[r2SCAN] Ti3Ir5 (Cmmm): DOS at the Fermi level (SOC included) = 0.47 per eV per atom, binding energy per atom relative to free atoms (SOC included) = 6.62 eV/atom
[HSE06] CsTe₄ (P2₁/c): calculated minimum direct band gap = 0.90 eV, calculated energy gap including spin-orbit interaction = 0.77 eV, calculated minimum vertical band gap in the presence of SOC = 0.77 eV
[r2SCAN] Y6RuS4 (Cmcm): N(EF) = 0.41 per eV per atom
[r2SCAN] Sr₂Cu₃AgSn₄ (P4̄m2): mean atoms-in-molecules (AIM) charge on Sr = 1.40 e, mean atoms-in-molecules (AIM) charge on Cu = -0.41 e, mean atoms-in-molecules (AIM) charge on Ag = -0.52 e, mean atoms-in-molecules (AIM) charge on Sn = -0.26 e
[r2SCAN+rVV10] Rb7O2Br3 (I4/mmm): electron DOS effective mass = 0.39 m0, effective DOS Nc (T = 300 K) = 6.2e+18 per cm³, ΔE to next CB = 0.85 eV, hole mass = 1.5 m0, hole density-of-states effective mass = 5.1 m0, NV (300 K) = 2.9e+20 per cm³
[r2SCAN] Cr₆GaAl (Pm3̄) (remark: With all its spins parallel, the crystal lies 179 meV per spin above this order in r2SCAN, which is far less than in the model. So its spins don't follow the model, and none of these values can be relied on): mean local plus induced spin moment per Cr atom = 3.16 μB
[r2SCAN] Mn₂AlSi (Pmmm): stiffness matrix element C44 = 101 GPa, stiffness matrix element C55 = 54.8 GPa, stiffness matrix element C66 = 102 GPa
[r2SCAN+rVV10 shifted to the HSE06 gap] C₁₀H₁₄S₂ (C2/c): energy at which direct absorption first reaches 1 per micrometre = 4.63 eV, calculated onset energy in excess of the band gap Eg = 0.45 eV, energy at which direct absorption first reaches 10 per micrometre = 5.02 eV, direct optical absorption coefficient α at λ = 589 nm = 0.00 per μm, limiting efficiency of a 0.5-micrometre-thick solar cell based on the direct absorption spectrum = 0.0 %